DFT results

FeGeSr in P4/nmm by r2SCAN+rVV10 -> DOS at the Fermi level 0.055 per eV per atom
Ag4Au3Zn in Immm by r2SCAN -> DOS at the Fermi level 0.27 per eV per atom
Mn2RhCu in Pmm2 by r2SCAN -> DOS at the Fermi level 0.40 per eV per atom
Al3Ga2Ti3 in Pmmm by r2SCAN -> DOS at the Fermi level 0.45 per eV per atom
AlMgSc2 in P4/mmm by r2SCAN -> DOS at the Fermi level 0.68 per eV per atom
FeO6Sr2Zr in P4/mmm by r2SCAN+U -> DOS at the Fermi level 0.062 per eV per atom
Al2Sc in P63/mmc by r2SCAN -> DOS at the Fermi level 0.56 per eV per atom
AuCa4Pd3 in Pmm2 by r2SCAN -> DOS at the Fermi level 0.35 per eV per atom
La2Rh2Sb in P4/mbm by r2SCAN -> DOS at the Fermi level 0.65 per eV per atom
Ge4La2Pt3V in P-4m2 by r2SCAN -> DOS at the Fermi level 0.27 per eV per atom
Ag2Mg5Y in Immm by r2SCAN -> DOS at the Fermi level 0.46 per eV per atom
AuSnAs2 in C2/m by r2SCAN -> DOS at the Fermi level 0.28 per eV per atom
Cs4Np3Se8Th in R-3m by r2SCAN+rVV10 -> DOS at the Fermi level 0.34 per eV per atom
europium hexaboride in Pm-3m by r2SCAN -> DOS at the Fermi level 0.27 per eV per atom
BaLaO6Ti2 in P4/mmm by r2SCAN+U -> DOS at the Fermi level 0.19 per eV per atom
GaSnSr2Te5 in Cmc21 by r2SCAN+rVV10 -> DOS at the Fermi level 0.36 per eV per atom
Ba3Sn in P63/m by r2SCAN -> DOS at the Fermi level 0.57 per eV per atom
Ni3PtSc4 in R-3m by r2SCAN -> DOS at the Fermi level 0.67 per eV per atom
ordered LaIn1.5Ga0.5 in Pmm2 by r2SCAN -> DOS at the Fermi level 0.47 per eV per atom
NiPY in P63/mmc by r2SCAN -> DOS at the Fermi level 0.53 per eV per atom
BaIn3Sn in Cmcm by r2SCAN -> DOS at the Fermi level 0.27 per eV per atom
Fe2RhIr3 in Cmcm by r2SCAN -> DOS at the Fermi level 0.59 per eV per atom
Mg7Y in P-6m2 by r2SCAN -> DOS at the Fermi level 0.56 per eV per atom
lanthanum disilicide in C2/m by r2SCAN -> DOS at the Fermi level 0.23 per eV per atom
CoNi2Se2 in Ibam by r2SCAN -> DOS at the Fermi level 0.36 per eV per atom
PdSiSm in Pnma by r2SCAN -> DOS at the Fermi level 0.56 per eV per atom
Al2BaSn2 in Pnma by r2SCAN -> DOS at the Fermi level 0.14 per eV per atom
Ba2SrGa2 in P-3m1 by r2SCAN -> DOS at the Fermi level 0.27 per eV per atom
HfPd6Pt5 in Immm by r2SCAN -> DOS at the Fermi level 1.10 per eV per atom
CaRu2Si2 in I4/mmm by r2SCAN -> DOS at the Fermi level 0.29 per eV per atom
Pd9Si2Sb in P4/mmm by r2SCAN -> DOS at the Fermi level 0.31 per eV per atom
TaW4Mo5 in P4/mmm by r2SCAN -> DOS at the Fermi level 0.49 per eV per atom